Calculated properties

Q: What does PW91 give for Pb substituting for Fe in rhombohedral BiFeO3 (R3c) (1 in 6)?
A: The net spin magnetic moment per cell is 4 Bohr magnetons and the maximum local spin moment is 3.835 Bohr magnetons.

Q: What does PBEsol give for a neutral scandium vacancy (V_Sc) (site 3 of 3) in YSc3AlN5 (Cm, monoclinic) (50 atoms/cell) (remark: doubtful)?
A: The net spin magnetic moment per cell is 1 Bohr magnetons.

Q: What does PBE+D3(BJ) give for Si substituting for N in wurtzite GaN (P63mc) (1 in 18) (remark: doubtful: the moment doesn't fit the electron count, so bands are partly filled on this k-mesh)?
A: The net spin magnetic moment per cell is 0.776 Bohr magnetons and the maximum local spin moment is 0.132 Bohr magnetons.

Q: What does rev-vdW-DF2+U give for substitutional iodine on the tellurium site (I_Te) in CrSiTe3 (R-3, rhombohedral) (substitution level 1/18) (remark: doubtful)?
A: The net spin magnetic moment per cell is 19 Bohr magnetons.

Task: estimate the PBEsol result for a neutral Ti vacancy in Ti2SiGeO8 (Immm) (36-atom cell) (remark: doubtful: the moment doesn't fit the electron count, so bands are partly filled on this k-mesh).
Answer: net spin magnetic moment per cell 2.855 Bohr magnetons and maximum local spin moment 0.547 Bohr magnetons

Task: estimate the LDA result for substitutional tin on the indium site (Sn_In) (4-fold site) in In2CS (P3m1, trigonal) (doped with 25% tin, biaxially strained by +1% in the ordered crystal's own (0001) plane) (remark: doubtful).
Answer: net spin magnetic moment per cell 0.191 Bohr magnetons and maximum local spin moment 0.049 Bohr magnetons

Task: estimate the LDA result for Pb substituting for Ga (site 2 of 2) in In3Ga2AlP6 (Cm) (1 in 6) (remark: doubtful).
Answer: net spin magnetic moment per cell 0.174 Bohr magnetons and maximum local spin moment 0.032 Bohr magnetons

Task: estimate the PBE result for substitutional scandium on the tungsten site (Sc_W) in WMoSe4 (P-6m2, hexagonal) (substitution level 1/4) (remark: doubtful).
Answer: net spin magnetic moment per cell 0.179 Bohr magnetons and maximum local spin moment 0.041 Bohr magnetons

Q: What does PBEsol give for substitutional germanium on the gallium site (Ge_Ga) in CrGaO3 (R3c, rhombohedral) (25% Ge doping) (remark: doubtful: the moment doesn't fit the electron count, so bands are partly filled on this k-mesh)?
A: The net spin magnetic moment per cell is 12.76 Bohr magnetons and the maximum local spin moment is 2.571 Bohr magnetons.

Task: estimate the mBJ result for substitutional copper on the magnesium site (Cu_Mg) in diopside (CaMgSi2O6) (C2/c, monoclinic) (substitution level 1/4).
Answer: net spin magnetic moment per cell 1 Bohr magnetons and maximum local spin moment 0.848 Bohr magnetons

Q: What does PBEsol give for substitutional germanium on the phosphorus site (Ge_P) in BaPS3 (P2_1/c, monoclinic) (25% Ge doping) (remark: doubtful: the moment doesn't fit the electron count, so bands are partly filled on this k-mesh)?
A: The net spin magnetic moment per cell is 0.561 Bohr magnetons and the maximum local spin moment is 0.037 Bohr magnetons.

Q: What does r2SCAN give for substitutional gallium on the carbon site (Ga_C) in Cs2PdC2 (P-3m1, trigonal) (substitution level 1/12)?
A: The net spin magnetic moment per cell is 1 Bohr magnetons and the maximum local spin moment is 0.270 Bohr magnetons.

Task: estimate the r2SCAN result for substitutional phosphorus on the sulfur site (P_S) in MgBe4SSe4 (Imm2, orthorhombic) (substitution level 1/5).
Answer: net spin magnetic moment per cell 1 Bohr magnetons and maximum local spin moment 0.268 Bohr magnetons

Q: What does PBE give for a neutral silicon vacancy (V_Si) in willemite-II Si3N4 (28 atoms/cell)?
A: The net spin magnetic moment per cell is 4 Bohr magnetons.

Task: estimate the r2SCAN result for a neutral germanium-on-tellurium antisite (Ge_Te) in alpha-GeTe (32 atoms/cell) (remark: doubtful).
Answer: net spin magnetic moment per cell 0.443 Bohr magnetons and maximum local spin moment 0.071 Bohr magnetons

Q: What does PBE give for substitutional calcium on the indium site (Ca_In) in a sheet of BiInSe3 (-0.8% in-plane biaxial strain, 1 in 7 substituted) (remark: doubtful)?
A: The net spin magnetic moment per cell is 0.980 Bohr magnetons.

Q: What does RPBE give for a neutral Mg vacancy (site 2 of 3) in Mg5CdO6 (C2/m) (36-atom cell)?
A: The net spin magnetic moment per cell is 2 Bohr magnetons and the maximum local spin moment is 0.217 Bohr magnetons.

Task: estimate the vdW-DF-cx result for substitutional carbon on the nitrogen site (C_N) (next to 3 Al and 3 Sc) in YScAlN3 (P3m1, trigonal) (substitution level 1/12).
Answer: net spin magnetic moment per cell 0.958 Bohr magnetons and maximum local spin moment 0.382 Bohr magnetons

Q: What does PBE+D3 give for a neutral cesium vacancy (V_Cs) in CsKH2F4 (I422, tetragonal) ((001)-oriented, in-plane biaxial strain of -1.5%, supercell size 32 atoms)?
A: The net spin magnetic moment per cell is 1 Bohr magnetons and the maximum local spin moment is 0.089 Bohr magnetons.

Q: What does r2SCAN give for Al substituting for Mn in MnNi3O4 (P2/m) (1 in 4)?
A: The net spin magnetic moment per cell is 4.854 Bohr magnetons and the maximum local spin moment is 4.109 Bohr magnetons.

Task: estimate the LDA result for substitutional antimony on the cadmium site (Sb_Cd) in CdZn3S3Se (R3m, rhombohedral) (substitution level 1/4).
Answer: net spin magnetic moment per cell 0.982 Bohr magnetons and maximum local spin moment 0.496 Bohr magnetons

Task: estimate the PBEsol result for a neutral germanium vacancy (V_Ge) (site 1 of 3) in Ge3Si3N8 (Pm, monoclinic) (28 atoms/cell) (remark: doubtful: the moment doesn't fit the electron count, so bands are partly filled on this k-mesh).
Answer: net spin magnetic moment per cell 2.814 Bohr magnetons and maximum local spin moment 0.621 Bohr magnetons

Task: estimate the LDA result for a neutral nitrogen vacancy (V_N) (site 3 of 4) in Ge3N4 (P31c, trigonal) (28 atoms/cell) (remark: doubtful).
Answer: net spin magnetic moment per cell 0.327 Bohr magnetons and maximum local spin moment 0.106 Bohr magnetons

Q: What does MS2 give for a neutral phosphorus vacancy (V_P) in Al2GaB3N3P3 (P31m, trigonal) (36 atoms/cell)?
A: The net spin magnetic moment per cell is 1 Bohr magnetons and the maximum local spin moment is 0.102 Bohr magnetons.